Calculated properties

r2SCAN with a full core hole predicts that an O atom (neighbours Ga at 1.82 Å (which has 4 O), Zn at 1.91 Å (4 O), Ga at 1.92 Å (5 O)) in a-Ga-Zn-O (cation ratio Ga:Zn = 5:1) (defect-free, quenched sample 4, 1 eV broadening, energy scale calibrated to ZnO's measured peak) (remark: not checked against measurements; a learned potential made the glass) has an oxygen K-edge photoabsorption cross section at peak 1 of 5 of 1.05 Mb, a maximum cross-section σ_max of O K-edge absorption peak 2 of 5 of 0.86 Mb, a σ_peak (O K-edge XAS, peak 3 of 5) of 0.87 Mb, an oxygen K-edge X-ray absorption cross section at peak 4 of 5 of 0.65 Mb and an oxygen K-edge X-ray absorption cross section at peak 5 of 5 of 0.44 Mb.
optB88-vdW//rev-vdW-DF2 predicts that atomic H adsorbed on Ru(0001) precovered with 1.3 cod per nm² (1.59 nm² cell, cod: 1,5-cyclooctadiene) (remark: the same calculation in rev-vdW-DF2 missed its lab check on clean surfaces; the clean surface's cell may differ in width) has an adsorption energy penalty vs. the clean surface (positive = weaker binding) of 0.00 eV.
LAK on r2SCAN geometries gives an O atom (bonded to 1 In and 3 Ga; to 1 In and 2 Ga without the defect; 3.58 Å from the defect) at an O vacancy holding one H (charge -1; as H on metal; the missing O was bonded to 1 In and 2 Ga; nearest metals In at 1.8 Å, Ga at 1.8 Å, Ga at 2.4 Å, Zn at 2.8 Å and In at 2.9 Å) in amorphous In-Ga-Zn-O (In:Ga:Zn = 2:3:1) (remark: such values missed their lab check; a learned potential made the glass; metals trap two of the electrons, and in HSE06 such forms are almost never as stable as charge +1) a ¹⁷O quadrupolar coupling constant C_Q of -2.56 MHz.
rev-vdW-DF2//r2SCAN+rVV10 predicts that the reaction H2O → OH* + H* (dissociative adsorption) on bare siloxane-terminated α-quartz SiO2(0001) (1.44 nm² cell) (remark: not checked against measurements) has a ΔE_rxn relative to the separated reactants, best site found of -0.67 eV.
HISS gives C_O + H near the interface of amorphous HfO2 on amorphous InGaZn4O7 (0.2 Å into the amorphous HfO2 from interface 1) (remark: one site in one model; a metastable level in HSE06; the glass itself may hold the carrier; its depth differs with its charge; the same calculation in HSE06 missed its lab check) a (0/-1) charge transition level above the VBM of amorphous InGaZn4O7 of 2.78 eV.
PBEsol + harmonic transition-state theory on rescaled r2SCAN geometries and vibrations gives interstitial N diffusion in iridium(IV) oxide in P4_2/mnm (at rest N takes a site of O and pushes that atom out) (remark: not checked against measurements; most of the impurity would be trapped at vacancies, so a measured diffusivity would be lower) a log₁₀ D (D in m²/s) at 100 °C of -37.4, a log₁₀ D (D in m²/s) at 400 °C of -23.4, a log₁₀ D (D in m²/s) at 800 °C of -16.8, an activation energy for diffusion from the Arrhenius slope at 400 °C of 2.34 eV and a log10 of the diffusion pre-exponential factor D_0 (m²/s) at 400 °C of -5.9.
r2SCAN on r2SCAN+rVV10 geometries gives reacted Mo(NtBu)2(NMe2)2 (turned into C12H31MoN4 (with H from the slab, on O)) on amorphous Al2O3 with a surface OH density of 7.2 nm⁻² (coverage 0.45 per nm²) (remark: one small patch, and a learned potential made the glass; the surface is metastable, as it has a lower form; other products may be lower) a ΔVL on adsorption with respect to the adsorbate-free substrate of -0.78 eV.
GGA-PBEsol predicts that the band of the rock of CH3 bonded to N (the 3rd highest in wavenumber of 4 such; one mode per cell) at the reacting site after the step SiMe3(NMe2) → SiMe3* + NMe2* on Ge(100)-p(2×2) (clean, buckled dimers) (1.3 nm² cell) (remark: not checked against measurements; the product may have lower forms; rough, from few k-points) has an infrared intensity per cell, sum of the two in-plane polarizations of 5.5 km/mol.
r2SCAN meta-GGA gives an O atom (of a hydroxyl; neighbours In at 2.22 Å (which has 6 O), In at 2.25 Å (6 O), In at 2.27 Å (6 O); H at 0.985 Å; 0.98 Å from the defect) at interstitial H (charge +1; as a hydroxyl; nearest metals In at 2.4 Å, In at 2.7 Å, In at 2.8 Å, In at 2.9 Å and In at 3.7 Å) in In2O3 (amorphous) (remark: such values missed their lab check; a learned potential made the glass) a ¹⁷O quadrupolar coupling constant C_Q of -4.48 MHz and an electric field gradient asymmetry parameter of 0.26.
PBE0-D3(BJ)//ωB97X-D3(BJ) gives the gas-phase dissociation CoCp(py) → CoCp + pyridine (py: pyridine) (remark: not checked against measurements) a 0 K bond dissociation energy of 1.50 eV.
r2SCAN+rVV10 gives the reaction H* + H* → H2(g) (recombinative desorption) at two bonded surface atoms (In-H and P-H) on otherwise clean InP(110) (1.47 nm² cell) a transition-state interatomic distance of the H–H bond made in the reaction of 1.14 Å, a transition-state interatomic distance of the In–H bond broken in the reaction of 1.88 Å, a transition-state interatomic distance of the P–H bond broken in the reaction of 1.71 Å and a lower bound on the imaginary frequency of the transition state of 1256 cm-1.
r2SCAN molecular dynamics predicts that the recoil ejection of Br from the surface of pristine Cu(110) after an uptake of 8.4 Br atoms nm⁻² (kick along the outward normal to the Br atom, which has 5 Br-Cu bonds to the surface and lies 0.16 Å below the highest atom, 0.72 nm² cell at 0 K, one trajectory after a recoil of 3.157 eV) (remark: may be off, as the trajectory didn't conserve energy well) has a maximum force opposing ejection of the Br atom of 1.27 eV/Å, a height of the Br atom above its initial position when the force peaks of 0.76 Å, a polar ejection angle θ as the Br clears the surface of 4 °, a tangential kinetic energy of the bromine atom as it breaks free of the surface of 0.00 eV, an E_k(slab) when the Br gets clear of the surface of 0.21 eV and a displacement of the most displaced slab atom as the bromine atom clears the surface of 0.50 Å.
G0W0@ωB97X-D3(BJ)//ωB97X-D3(BJ) predicts that gaseous SnH(NH2)2 (name: diamidohydridotin) (remark: not checked against measurements) has a binding energy of occupied level 1 counted down from the HOMO, degenerate levels counted once of 7.7 eV, a binding energy of occupied level 2 counted down from the HOMO, degenerate levels counted once of 9.3 eV, a binding energy of occupied level 3 counted down from the HOMO, degenerate levels counted once of 10.0 eV, a binding energy of occupied level 4 counted down from the HOMO, degenerate levels counted once of 10.1 eV, a binding energy of occupied level 5 counted down from the HOMO, degenerate levels counted once of 10.9 eV and a binding energy of occupied level 6 counted down from the HOMO, degenerate levels counted once of 11.7 eV.
transition-state theory with Eckart tunneling on ωB97M-V//ωB97X-D3(BJ) gives the reaction of WOCl4 with Si2Cl6 to form WO(SiCl3)Cl3 and SiCl4 in the gas phase (remark: not checked against measurements) a log10(k_∞/cm³ molecule⁻¹ s⁻¹) at 100 °C of -43.9, a log10(k_∞/cm³ molecule⁻¹ s⁻¹) at 200 °C of -37.9, a log10(k_∞/cm³ molecule⁻¹ s⁻¹) at 300 °C of -34.0 and a log10(k_∞/cm³ molecule⁻¹ s⁻¹) at 400 °C of -31.3.
G0W0@ωB97X-D3(BJ)//ωB97X-D3(BJ) gives gaseous HN3 (name: hydrazoic acid) a binding energy of occupied level 1 counted down from the HOMO, degenerate levels counted once of 10.8 eV, a binding energy of occupied level 2 counted down from the HOMO, degenerate levels counted once of 12.3 eV, a binding energy of occupied level 3 counted down from the HOMO, degenerate levels counted once of 16.1 eV, a binding energy of occupied level 4 counted down from the HOMO, degenerate levels counted once of 17.7 eV and a binding energy of occupied level 5 counted down from the HOMO, degenerate levels counted once of 17.7 eV.
LAK on r2SCAN geometries predicts that an O atom (bonded to 3 In; 2.56 Å from the defect) at an O vacancy holding two H (charge +2; as one H on metal and a hydroxyl; the missing O was bonded to 4 In; nearest metals In at 1.9 Å, In at 2.0 Å, In at 2.4 Å, In at 2.6 Å and In at 3.3 Å) in a-In-Zn-O (cation ratio In:Zn = 2:1) (remark: such values missed their lab check; a learned potential made the glass; includes a lasting rearrangement of the glass) has a ¹⁷O quadrupolar coupling constant C_Q of 4.07 MHz.
HSE06 (relaxed in HSE06) gives Cl on O's site in amorphous In-Ga-Zn oxide (In:Ga:Zn = 1:4:1) (mean over sites) (remark: a learned potential made the glass; not checked against measurements; a lower hop is often missed; one hop doesn't show how mobile it is) a lowest energy barrier for one Cl jump between sites at charge state +1 of 1.78 eV.
r2SCAN meta-GGA predicts that an O atom (bonded to 3 Ga; 2.90 Å from the defect) at an O vacancy (charge 0; the missing O was bonded to 3 Ga; nearest metals Ga at 1.5 Å, Ga at 1.5 Å, Ga at 3.4 Å, Ga at 3.7 Å and Ga at 3.7 Å) in a-In-Ga-O (cation ratio In:Ga = 1:5) (remark: not checked against measurements; a learned potential made the glass; includes a lasting rearrangement of the glass; with the core hole its sign may differ) has an O 1s binding energy shift in the initial-state approximation, relative to the O mean in the pristine film of -0.02 eV and an initial-state O 1s core-level shift (CLS) from the same atom's binding energy in the pristine structure of -0.39 eV.
r2SCAN molecular dynamics gives a recoiling O atom in HfO2 (monoclinic baddeleyite structure, axes a < b < c, β = 99°, bonded to 3 Hf, 192-atom cell at 0 K, kicked along [-0.48 0.21 1], 46° from pointing at a bonded neighbour, on a line that passes 1.1 Å from the O atom 2.5 Å ahead) (remark: this method missed its lab check in oxides; the pseudopotentials are a few % off in the closest collision; from the kinematics of one head-on collision with a free atom) a threshold H ion energy for any lasting displacement damage of 380 eV, a threshold He ion energy for any lasting displacement damage of 132 eV, a threshold B ion energy for any lasting displacement damage of 88.1 eV, a threshold F ion energy for any lasting displacement damage of 85.4 eV, a threshold Ar ion energy for any lasting displacement damage of 104 eV and a threshold As ion energy for any lasting displacement damage of 146 eV.
r2SCAN-D4/SMD//B3LYP-D4 gives the aqueous cleavage of the Si-O bond of Si(NH2)2(OH)-OSiH3 (a cluster model of silicon oxynitride) by two HF (3 further explicit waters, etchant at 1 mol/L, its parts already together, associative path) (remark: this method missed its lab check) a reactant-complex free energy at 25 °C, referenced to the free reactants of -15.7 kJ/mol, a ΔG‡(TS1) vs. separated reactants (Si–F formation + H transfer, 25 °C) of 6.6 kJ/mol, a G_rel of the 1st intermediate (adduct, T = 25 °C, referenced to separated reactants) of -50.2 kJ/mol, a ΔG(TS2, 2 H transfers) vs. separated reactants at 25 °C of -48.6 kJ/mol, a Gibbs free energy change from the separated reactants to the second intermediate, an adduct, at 25 °C of -79.9 kJ/mol and a G_rel of TS3 (Si–O formation + H transfer, 25 °C, zero at isolated reactants) of -35.2 kJ/mol.
RPBE//rev-vdW-DF2 predicts that the reaction Al(N(CH3)2)2I* → Al(N(CH3)2)I* + N(CH3)2* on Al/Cu-terminated η2-CuAl(001) (axes b < c < a) (remark: this method puts whole depositions too far uphill) has a reaction energy for separately adsorbed reactants and products of 0.13 eV.
r2SCAN on r2SCAN+rVV10 geometries gives a C atom (bonded to H, 2 C and Ru; one of 6 alike) of intact adsorbed Ru(EtCp)2 on clean β-Si3N4(0001) surface (coverage 0.67 per nm²) (remark: the surface is metastable, as it has a lower form; partly dissociated, with a bond stretched by over 18%) a Bader charge on C in the ground state of -0.15 e, a net Bader charge of the core-ionized carbon atom, core-hole charge included of -1.09 e, a Bader electron gain ΔN of the adsorbate in response to core ionization (overestimates the transferred charge) of 0.37 and a full span of initial-state C 1s XPS shifts within the set of like atoms (highest − lowest) of 0.62 eV.
r2SCAN meta-GGA predicts that phosphorus segregated at the Cu(001)∥TiN(001) coincidence interface (one solute atom per 0.83 nm², matched at 13:9 surface cells, rotated by 33.7°, TiN strained by 1.5% and 1.5%) (remark: not checked against measurements; an idealized interface, with no sites tried inside the TiN) has a free-surface segregation energy of a solute from a substitutional site in bulk Cu to the TiN fracture surface (negative if bound) of -0.25 eV.
r2SCAN meta-GGA gives the N_O–Na_Zn complex in zinc monoxide (charge -1, C3v symmetry, local vibrational mode: the 2nd highest of 2, in a phonon gap) a fraction of the mode's kinetic energy localized on the defect's N atom of 0.33, a fraction of the mode's kinetic energy on a nearby O atom (largest contribution among 3 such atoms) of 0.08, a squared amplitude of the normalised mass-weighted eigenvector on a nearby O atom (2nd largest value among 3 such atoms) of 0.07, a fraction of the mode's kinetic energy on a nearby O atom (3rd largest contribution among 3 such atoms) of 0.07, a kinetic energy fraction of the mode localized on a Na neighbor at 2.28 Å from the defect N of 0.06 and a largest single-atom fractional contribution to the mode kinetic energy among the 3 Zn neighbors 1.92 Å away from the N of the defect of 0.03.
HSE06//r2SCAN+rVV10 predicts that bare GaN(10-10) following hydrogen adsorption, 6.1 × 10¹⁴ cm⁻² H added (0.99 nm² cell) has a vacuum potential energy step change from the unmodified surface, relative to the deep-slab potential of 0.00 eV.
r2SCAN + T-matrix predicts that B on In's site in ZnInGaO4 in R3m (ordered model, neutral, B relaxed off the site, like an interstitial beside a vacancy) (remark: not checked against measurements; the real, disordered material conducts heat much less well) has a ν_res, lowest resonant scattering frequency of phonons, sharp or broad, from phase shifts of 2.4 THz.
PBEsol on rescaled r2SCAN geometries gives a freestanding 3.07-nm-thick (100)-oriented thin film of cobalt monosilicide in P2_13 (56 atomic layers, both faces Co/Si-terminated and cut 1.32 Å above the next Co/Si layer, 300 K, current along the less conductive in-plane <100> axis) (remark: not checked against measurements; functionals differ widely on its moments) a width-normalised Sharvin conductance G_Sh/W of 5.35 G₀/nm, a Sharvin conductance per unit area of 0.135 ×10¹⁵ S/m², a conductance per unit cross section relative to bulk in the ballistic limit of 1.78, a σ/σ_bulk (same constant τ) of 1.37 and a majority-spin fraction of the ballistic conductance of 45 %.
r2SCAN+rVV10 gives the etch step (*Ge)GeH3 → *GeH + GeH2(g) (GeH2 leaving; once the site has reacted with 2 H2) on (2×1) Si0.5Ge0.5(100) with one hydrogen atom chemisorbed on each atom of the surface dimers (1.22 nm² cell) (remark: its k-points omit Γ, so the gap may be too wide; one random arrangement of the alloy) a HOMO level of the slab before the etch step (E_vac = 0) of -5.10 eV and a slab LUMO energy vs. vacuum before the reaction step of -3.30 eV.
r2SCAN meta-GGA gives Ge (Fd-3m) with Cd on 3.12% of the Ge sites (1.4×10²¹ cm⁻³) (periodic array of neutral dopants, at the undoped r2SCAN lattice, no spin-orbit coupling, conduction band edge taken at L) (remark: not checked against measurements) a shift of the lowest split CBM level upon doping of 0.079 eV, a CB-edge spectral weight in the lowest split level of 71 %, a ΔE of the second-lowest split CBM level (doped minus undoped) of 0.471 eV and a spectral weight of the second-lowest sublevel of the split CBM of 15 %.
HSE06 on r2SCAN+rVV10 geometries gives antipolar orthorhombic (Pbca) Hf0.5Zr0.5O2 with Y on 12.5% of the cation sites and compensating vacancies on 3.12% of the O sites (clamped to the polar phase's (111) plane at 0% biaxial strain, in its own lowest orientation, one quasi-random Hf14Zr14Y4O62 cell) (remark: not checked against measurements) a highest occupied level relative to that of the polar Pca2_1 film, aligned at the anions of -0.07 eV and a conduction band minimum relative to that of the polar Pca21 film (aligned at the anions) of -0.05 eV.
r2SCAN+rVV10 predicts that the polar o-phase of ZrO2 (Pca2₁) (clamped to the polar phase's (011) plane at 0% biaxial strain, in its own lowest orientation) (remark: not checked against measurements) has an energy above the polar Pca2_1 film of 0.0 meV per formula unit.
r2SCAN ΔSCF gives an O atom (neighbours Ga at 1.81 Å (which has 4 O), Zn at 1.87 Å (3 O), In at 2.08 Å (5 O); 2.71 Å from the defect) at an O vacancy (charge 0; the missing O was bonded to 1 In, 1 Ga and 1 Zn; nearest metals Ga at 1.7 Å, In at 1.8 Å, Zn at 1.9 Å, Ga at 3.7 Å and In at 4.0 Å) in amorphous In-Ga-Zn oxide (In:Ga:Zn = 1:2:1) (remark: not checked against measurements; a learned potential made the glass) a ΔE_B(O 1s) with respect to the pristine-film O average of -0.31 eV.